DFT results

Q: What does HSE06 on r2SCAN geometries give for an O atom (bonded to 2 In, 1 Ga and 1 Zn; 3.87 Å from the defect) at an O vacancy holding one H (charge +1; as H on metal; the missing O was bonded to 3 In and 1 Zn; nearest metals Zn at 1.9 Å, In at 2.2 Å, In at 2.3 Å, In at 2.7 Å and Zn at 3.6 Å) in a-In–Ga–Zn–O with cation ratio In:Ga:Zn = 1:1:2 (remark: such values missed their lab check; a learned potential made the glass; includes a lasting rearrangement of the glass; the sign means little, as η is near 1)?
A: The ¹⁷O quadrupolar coupling constant C_Q is 2.66 MHz.

Q: What does DD-PBE0 on r2SCAN+rVV10 geometries give for perovskite SrTiO3 with 5 Ti replaced by Zr in a supercell of 8 formula units (one quasi-random cell, stress-free, space group P1) (remark: not checked against measurements)?
A: The calculated electronic band gap is 4.53 eV.

Q: What does binary-encounter-Bethe (BEB) theory on Hartree-Fock orbitals with an ωB97M-V threshold give for gaseous BMe2(OMe) (name: methoxydimethylborane) (remark: not checked against measurements)?
A: The σ_ion (total, electron impact, 100 eV) is 11.6 Å², the σ_ion (total, electron impact, 200 eV) is 9.32 Å², the σ_ion (total, electron impact, 500 eV) is 5.53 Å² and the σ_ion (total, electron impact, 1000 eV) is 3.36 Å².

Task: estimate the r²SCAN result for a Zn atom (bonded to 4 O; to 5 O without the defect; 3.91 Å from the defect) at an O vacancy (charge 0; the missing O was bonded to 1 In, 1 Ga and 2 Zn; nearest metals Zn at 1.8 Å, Ga at 1.9 Å, In at 2.0 Å, Zn at 2.5 Å and Zn at 3.7 Å) in amorphous InGaZnO4 cooled from the melt at 270 K/ps (remark: such values missed their lab check; a learned potential made the glass).
Answer: C_Q(⁶⁷Zn) 27.4 MHz and quadrupole asymmetry parameter η 0.46

Q: What does GGA-PBEsol give for NaCl-type AlN with 12.5% Ca and 12.5% Si substitution on the cation sublattice (stress-free, one quasi-random Al36Ca6Si6N48 cell) (remark: the same calculation in r2SCAN+rVV10 missed its lab check)?
A: The energy referenced to the wurtzite polymorph is 303.8 meV per formula unit.

Q: What does RPBE//rev-vdW-DF2 give for CHOH(ads) → HCO(ads) + H(ads) on the Rh(111) surface (remark: not checked against measurements)?
A: The reaction energy at infinite separation of the adsorbed species is -0.38 eV.

Q: What does B2GP-PLYP-D3(BJ)//ωB97X-D3(BJ) give for the gas-phase reaction e + MoH(CO)4 → Mo(CO)4 + H⁺ + 2e (remark: not checked against measurements)?
A: The reaction threshold energy from thermochemistry at 0 K is 15.08 eV.

Q: What does ωB97X-D3(BJ) give for the pre-reaction adduct for gas-phase formation of CH2CH2SH and Si(OH)(OSiH3)3 from CH3CH2SH and Si(O)(OSiH3)3 (doublet; second reactant: a molecular model of a non-bridging oxygen, which is an Si-O radical; surface modeled: silica)?
A: The length of the C–H bond that is cleaved in the reaction is 1.10 Å, the Mayer bond order of the reaction's scissile C–H bond is 0.97, the r(O–H) for the bond made in the reaction is 3.07 Å and the Mayer bond order (MBO) of the O–H bond created during the reaction is 0.00.

Task: estimate the scalar-relativistic ωB97M-V result for an isolated pair of neutral V and Bi atoms (lowest electronic state found, spin-unrestricted) (remark: unlike r2SCAN's).
Answer: number of unpaired electrons (nα − nβ) at r = 1.2 Å 2 and number of unpaired electrons (nα − nβ) at r = 1.4 Å 2

Task: estimate the PBEsol (partly with r2SCAN force constants) + T-matrix and Boltzmann transport result for the F_As defect in zinc-blende AsB (charge +1, 1 unpaired electron, F relaxed off the site, no free-carrier scattering, 1e20 defects/cm³) (remark: the same calculation in r2SCAN missed its lab check on dopants that give free carriers; leaves out scattering by the defect's spin or reorientation; from a small supercell, whose images affect the defect strongly).
Answer: lattice thermal conductivity reduction at 300 K 93 % and Δ(1/κ) at 300 K 11 m K/kW

Q: What does r²SCAN give for the Pt_Al defect in rhombohedral AlLaO3 [R-3c] (remark: this charge state isn't settled)?
A: The dNN(Pt–O) at q = +3 is 1.94 Å, the Pt dopant offset from the lattice site at q = +3 is 0.01 Å, the dNN(Pt–O) at q = +2 is 1.96 Å, the Pt dopant offset from the lattice site at q = +2 is 0.00 Å, the dNN(Pt–O) at q = +1 is 1.99 Å and the Pt dopant offset from the lattice site at q = +1 is 0.00 Å.

Task: estimate the r2SCAN+rVV10 result for the reaction Ru(chd)(CO)3 → Ru(chd)(CO)2* + CO* (Ru(chd)(CO)3 = tricarbonyl(1,3-cyclohexadiene)ruthenium) at a full inhibitor layer of butanal (bound by butanal → C4H7O* + ½ H2; 3.8 per nm²) on clean Ru(0001) surface (1.57 nm² cell) (remark: an unconfirmed saddle).
Answer: smaller reactive Ru-C separation at the transition state 2.00 Å and longer reacting Ru-C distance at the transition state 2.56 Å

Task: estimate the rev-vdW-DF2 result for CH3C(C)OH adsorbed on the Ir(211) surface (remark: this method missed its lab check).
Answer: formation energy taking CH4(g), H2O(g) and H2(g) as reference states 2.12 eV

Task: estimate the B3LYP-D4/C-PCM result for the first transition state in the aqueous cleavage of the Si-H bond of SiH(SiH3)2-H (a cluster model of silicon) by F⁻ with NH4⁺ (3 further explicit waters, etchant at 1 mol/L, its parts already together, associative path; at this point: Si-F forms).
Answer: Si–H distance to the leaving group 1.534 Å, magnitude of the imaginary frequency ν‡ 97 1/cm, silicon–fluorine separation along the forming bond 2.254 Å and angle between the forming bond and the leaving-group bond 178 °

Task: estimate the a collision-limit estimate on PBE0-D3(BJ) result for the gas-phase reaction Ir(Me-amd)(CO)2 → Ir(CO)2 + Me-amd (Me-amd: N,N'-dimethylacetamidinato) (remark: not checked against measurements; spin-orbit coupling is treated only roughly).
Answer: log10 k∞ (s⁻¹), upper bound, 200 °C -26.2, log10 k∞ (s⁻¹), upper bound, 300 °C -18.2 and log10 k∞ (s⁻¹), upper bound, 400 °C -12.6

Q: What does LAK on r2SCAN geometries give for a Zn atom (bonded to 4 O at 1.91 to 2.04 Å) in a-In–Ga–Zn–O with cation ratio In:Ga:Zn = 4:2:3 (defect-free, quenched sample 2) (remark: such values missed their lab check; a learned potential made the glass)?
A: The C_Q(⁶⁷Zn) is -19.3 MHz.

Task: estimate the r²SCAN result for the Ag_i defect in Si (remark: may be far off, from a poor partition).
Answer: silver Bader net charge at a total defect charge of +1 -0.01 e

Q: What does r2SCAN+rVV10 give for the reaction O-H* + HfCp(NMe2)3 → O-Hf(C5H5)(NMe2)2* + HNMe2 (HfCp(NMe2)3 = (cyclopentadienyl)tris(dimethylamido)hafnium) at a full inhibitor layer of (dimethylamino)trimethylsilane (bound by SiMe3(NMe2) + H* → SiC3H9* + C2H7N; 2.5 per nm²) on amorphous HfO2 film surface with an areal OH density of 6.7/nm² (1.19 nm² cell) (remark: not checked against measurements; a surface atom is drawn up, over an unknown barrier; one patch of a glass that a learned potential made)?
A: The adsorbed-product state energy with respect to the isolated reactants is 0.30 eV.

Q: What does transition-state theory with Eckart tunneling on PBE0-D3(BJ)//ωB97X-D3(BJ) give for the oxidative addition PtCl2(CO)(g) + Si2H6(g) → Pt(SiH3)2Cl2(CO)(g) (remark: the same calculation in ωB97M-V missed its lab check on rates; in ωB97M-V at 300 °C it's limited by collisions, so only an upper bound; overstated, as the saddle lies below the reactants; may be far slower at low pressure)?
A: The log₁₀ of the rate coefficient in cm³ molecule⁻¹ s⁻¹ at 100 °C in the high-pressure limit is -9.5, the log₁₀ of the rate coefficient in cm³ molecule⁻¹ s⁻¹ at 200 °C in the high-pressure limit is -9.5, the log₁₀ of the rate coefficient in cm³ molecule⁻¹ s⁻¹ at 300 °C in the high-pressure limit is -9.4 and the log₁₀ of the rate coefficient in cm³ molecule⁻¹ s⁻¹ at 400 °C in the high-pressure limit is -9.5.

Task: estimate the PBEsol on r2SCAN+rVV10 geometries result for a free-standing rutile (P42/mnm) SnO2(001) slab with 7 cation layers (bare) (remark: not checked against measurements).
Answer: specific surface energy (mean of both faces) 2.01 J/m^2, energy above the bulk P42/mnm rutile phase 808.4 meV per cation and magnitude of the vacuum potential step across the slab 0.01 eV

Task: estimate the ωB97M-V//ωB97X-D3(BJ) result for gaseous Hf(OtBu)3⁻ (anion of: tris(tert-butoxo)hafnium).
Answer: 2S+1 (ground state) 1

Q: What does HSE give for the C_i defect in α-Al2O3 [R-3c] (net spin 1 μB at charge +3 and 0 μB at charge +2) (remark: the same atoms are lower as another defect)?
A: The trap level Et − Ev (3+/2+) is 2.39 eV and the trap depth Ec − Et (3+/2+) is 5.72 eV.

Q: What does r²SCAN give for C_Si-C_O in quartz (O2Si) [P3221] (charge 0, C1 symmetry, atom: the defect's C nearest to O, with 2 O and 1 C as neighbours)?
A: The single-atom spring constant k_max along the stiffest direction with all other atoms clamped is 77.8 eV/Å², the on-site IFC (intermediate axis, other atoms fixed) is 53.7 eV/Å² and the on-site IFC (softest axis, other atoms fixed) is 14.2 eV/Å².

Q: What does ωB97M-V//ωB97X-D3(BJ) give for gaseous ScCl2(OiPr) (name: dichloro(isopropoxo)scandium)?
A: The Sc 3d AO contribution to the excess-electron MO (optimized anion) is 56 %, the Sc 4s AO contribution to the excess-electron MO (optimized anion) is 29 %, the proportion of the added electron's orbital lying outside the occupied shells of the free atoms at the optimized anion geometry is 15 % and the rms radius of the added electron's orbital at the anion equilibrium geometry is 1.7 Å.

Q: What does r2SCAN+rVV10 give for the 180° wall between polar domains on the (21-30) plane of wurtzite AlN (an IDB* with a kink every 2½ cells, whose step moves those kinks, at -4% biaxial strain across the polar axis) (remark: this method missed its lab check)?
A: The dilatation normal to the domain wall is 3 pm.

Task: estimate the RPBE ΔSCF on r2SCAN+rVV10 geometries result for a C atom (in C8H10O2Ru; bonded to 3 C and Ru; one of 2 alike) of reacted tricarbonyl(2,3-dimethylbutadiene)ruthenium (split into C8H10O2Ru (on Mo and O) and CO (on Mo)) on O-covered Mo(110) (0.50 ML, threefold sites, 2×1) (coverage 0.89 per nm²) (remark: its lab check passed, but had no case like this; other products may be lower).
Answer: EB(C 1s) (EF = 0, calibrated to one experimental line) 284.84 eV

Task: estimate the r²SCAN result for one He atom captured by the N monovacancy in TiN (titanium nitride) [Fm-3m] (remark: not checked against measurements).
Answer: log10 of the vacancy concentration per host atom required to trap 50% of the He at 100 °C -22.9, log10 of the vacancy concentration per host atom required to trap 50% of the He at 400 °C -13.3 and log10 of the vacancy concentration per host atom required to trap 50% of the He at 800 °C -8.9

Q: What does HSE give for the In_B defect in h-BN [P63/mmc] (remark: the host's gap may be too narrow)?
A: The trap level Et − Ev (+/0) is 0.56 eV, the trap depth Ec − Et (+/0) is 4.95 eV, the trap level Et − Ev (0/2-) is 4.08 eV and the trap depth Ec − Et (0/2-) is 1.44 eV.

Q: What does rev-vdW-DF2 give for Zn on Mo's site in free-standing monolayer 2H-MoSe2 (remark: not checked against measurements)?
A: The E_f(q = 0), μ_Zn = μ(hcp Zn), μ_Mo = μ(bcc Mo) is 4.51 eV.

Task: estimate the rev-vdW-DF2 result for Al(CH3CH(CH2)CH3)2(dmap) adsorbed on Al/Ni-terminated NiAl(110) (dmap: 1-dimethylamino-2-propoxide) (remark: this method missed its lab check on binding energies).
Answer: harmonic ΔG_ads at 200 °C, 10 Pa -0.32 eV, harmonic ΔG_ads at 300 °C, 10 Pa -0.01 eV and harmonic ΔG_ads at 400 °C, 10 Pa 0.29 eV

Q: What does r²SCAN give for the coincidence interface of Mo(110) with N-terminated TiN(111) (matched at 14:13 surface cells, rotated by 0.8°, TiN strained by 0.2% and -2.7%) (remark: not checked against measurements; an idealized interface)?
A: The cleavage work within the molybdenum, leaving the interfacial molybdenum layer attached is 5.84 J/m^2.

Q: What does r2SCAN+rVV10 give for Mg-doped wurtzite ZnO with Mg on 4.17% of cation sites (stress-free, one quasi-random Zn46Mg2O48 cell, uniform polarization reversal through the layered hexagonal structure) (remark: this method missed its lab check; real films switch at far lower fields)?
A: The intrinsic coercive field from the maximum slope of the switching path, forward is 17.3 MV/cm and the backward-switching intrinsic Ec, from the steepest gradient of the energy–polarization path is 17.2 MV/cm.